DFT results

* LaCuPCl (space group R3m, rhombohedral): PET-MAD-S 1.6 (machine-learned potential) lowest ω_opt(Γ) (< 0 if imaginary) 40.72 1/cm